First-principles data

## rhombohedral PbLaZnNbO₆ (space group R3, no. 146)
DFT (PBEsol) results
bulk modulus: 120 GPa

## orthorhombic CuAg (space group Pmmn, no. 59)
PET-OMat-S (machine-learned potential) results
bulk modulus: 109 GPa

## tetragonal CdCuGe₂P₄ (space group I4̄, no. 82)
PET-OMat-S (machine-learned potential) results
bulk modulus: 72 GPa

## hexagonal Ti₆CSb₂ (space group P6̄2m, no. 189)
SevenNet-l3i5 (machine-learned potential) results
bulk modulus: 140 GPa

## rhombohedral Ag₂SnCl₆ (space group R3̄, no. 148)
DFT (PBEsol) results
bulk modulus: 9 GPa

## monoclinic ordered In₀.₇₅Al₀.₂₅As₀.₂₅Sb₀.₇₅ (space group Pm, no. 6)
DFT (PBEsol) results
bulk modulus: 48 GPa

## orthorhombic Mo₃B₄ (space group Immm, no. 71)
PET-OMat-S (machine-learned potential) results
bulk modulus: 294 GPa

## trigonal Ta₂Ti₂CN (space group P3m1, no. 156)
PET-OMAD-S (machine-learned potential) results
remark: doubtful: the cell is unstable against strain in DFT
bulk modulus: 189 GPa

## tetragonal NaAgZnSnS₄ (space group I4̄, no. 82)
DFT (PBEsol) results
bulk modulus: 51 GPa

## orthorhombic InAl₃AsBi₃ (space group Amm2, no. 38)
DFT (PBEsol) results
bulk modulus: 46 GPa

## orthorhombic V₅Ga (space group Cmmm, no. 65)
PET-MAD-S 1.6 (machine-learned potential) results
bulk modulus: 161 GPa

## YZrP2 (space group R-3m)
PET-MAD-S 1.6 (machine-learned potential) results
bulk modulus: 101 GPa

## orthorhombic Ba₂MnCo₃Sb₄ (space group C222, no. 21)
DFT (PBEsol) results
bulk modulus: 62 GPa

## In4BSb5 (space group R3m)
PET-OMat-S (machine-learned potential) results
bulk modulus: 42 GPa

## orthorhombic VNbN₂ (space group Pmm2, no. 25)
PET-MAD-S 1.6 (machine-learned potential) results
bulk modulus: 273 GPa

## monoclinic TiMoSi₂ (space group C2/m, no. 12)
PET-MAD-S 1.6 (machine-learned potential) results
bulk modulus: 156 GPa